Simulation summary

Within r2SCAN+rVV10, Fm-3m Ir(100) on I4/mcm W2B(101), fit 3 is found to have a work of separation of 6.54 J/m², a shortest distance across of 2.15 Å and a contact potential of 1.29 eV.